First-principles data

1. Li2Fe2PAs [P4mm], -2.25% uniaxial strain along [001], other dimensions held: GGA-PBEsol mean NN distance 2.340 Å, smallest first-neighbour distance of phosphorus 2.191 Å, first-shell P bond distance (max.) 2.191 Å
2. Nb2Al2CN3 [Cmmm], on the lattice of Nb2V2CN3: GGA-PBEsol mean NN distance 2.110 Å, average distance from the Al site to its 6 nearest neighbors 2.135 Å